Ag3Sc2InSe6 (space group No. 12) was studied in DFT (r2SCAN), where its average electron effective mass equals 0.62 m_0.
Within optB86b-vdW, Ga2SSe2 (space group No. 109) is found to have an average electron effective mass of 0.20 m_0.
Ru3CdAl4 (space group Pmmm) was studied in DFT (PBEsol), where its theoretical band gap equals 0.0 eV.
Within DFT (PBEsol), Ga4In (space group No. 12) is found to have a volume per atom of 21 Å^3/atom.
Within DFT (PBEsol), CdZn3S3Se (space group No. 156) is found to have a formation enthalpy of -0.7 eV atom⁻¹.
Al2TaC3 (space group No. 164) was studied in WC, where its near-Fermi-level density of states (DOS, window half-width ≈ 0.2 eV) equals 0.304 states/eV per atom.
BaPb2V6O18 (space group No. 5) was studied in vdW-DF2, where its average electron effective mass equals 3.03 m_0.
Ge2TeSe (space group No. 6) was studied in PET-OMAD-S (machine-learned potential), where its S-wave velocity of the polycrystalline material equals 1.993 km/s and its Debye temperature (elastic) equals 226.7 K.
Within HISS, PbRuTeO6 (space group P312) (+2% biaxial strain in the (0001) plane) is found to have a theoretical band gap of 3.0 eV.
Cd2ZnSeTe2 (space group No. 36) was studied in PBEsol+D3(BJ), where its average electron effective mass equals 0.08 m_0.
Within DFT (PBEsol), LaIr3Ge2 (space group P6/mmm) is found to have a ρλ product along [001] of 7.081 10⁻¹⁶ Ω m².
Within hybrid DFT (HSE06), CsRbS2 (space group No. 44) is found to have a theoretical band gap of 2.8 eV.